Simulation summary

Crystal; System; Method; Remark; Vacancy formation energy (relative to O2 at 0 K, uncorrected) [eV]
(111)-oriented polar orthorhombic HfO2 (space group Pca2_1) between short-circuited (0001)-oriented ruthenium electrodes; 6 cation planes thick, hcp Ru strained to fit the film, abrupt single-domain model, polarization counted from cubic fluorite, polarized from bottom to top, with one O vacancy just above cation plane 1 from the bottom (by its place in the cubic fluorite), on a site that is threefold in the bulk, one per 45 Å², neutral cell; LDA on r²SCAN+rVV10 geometries; "not checked against measurements; the vacancy moved to another sort of site, and these values are for that one"; 3.93